zinc-blende GaP, tantalum dopant on a gallium site (Ta_Ga), charge 0, spin 1, about Td symmetry, nucleus: P with 4 Ga at 2.35 to 2.36 Å, 5.96 Å from the atom with the most spin, mean of 12 alike by HSE06 hybrid DFT (remark: the isotropic part lacks core polarization) -> ³¹P HFC A_xx (principal value of smallest magnitude) 4.64 MHz, median-magnitude eigenvalue of A(³¹P) 4.76 MHz, largest-magnitude principal value of the ³¹P hyperfine tensor 6.70 MHz